DFT results

With DFT-LDA, we obtain for wurtzite aluminium phosphide (P63mc) an orientationally averaged effective hole mass (harmonic average) of 0.428 mₑ.